DFT results

| compound | symmetry | functional | density of states within about 0.2 eV of the Fermi energy [states/eV per atom] |
|---|---|---|---|
| Re1 S2 Se2 Sn1 | #156 | PBE+D3(BJ) | 0.464 |